DFT results

## (11-20) trigonal MgZnO2 surface in P3m1, #156, 6.5 Å thin film
GGA-PBEsol results
IP: 5.8 eV

## monoclinic Bi2Sb2Se3Te3 in Pm, #6, two-dimensional crystal, thickness 1 layer
PBE+D3(BJ) results
remark: doubtful
IP: 5.1 eV

## (11-20) trigonal Ga2AlAsSb2 surface in P3m1, #156, 8.5 Å thin film
DFT-LDA results
IP: 5.0 eV

## (1 0 0) orthorhombic InGaSTe surface in Pmn2_1, #31, 8.2 Å thin film
GGA-PBE results
IP: 5.4 eV

## Sb2SSeTe, two-dimensional crystal
GGA-PBE results
remark: doubtful
IP: 5.8 eV

## 4H-SnS2, two-dimensional crystal, 4 ML
TPSS results
IP: 6.7 eV
expt.: SnS2 (P-3m1): ionisation energy = 6.44 eV (single crystal, 300 K, slight surface contamination, possible band bending, XPS)

## (1 0 0) monoclinic CdSn2O3 surface in C2/m, #12, 9.1 Å thin film
vdW-DF-C09 results
IP: 4.4 eV

## monoclinic MoWS4 in Cm, #8, two-dimensional crystal, 3 ML
PBE+D3(BJ) results
remark: doubtful
IP: 5.1 eV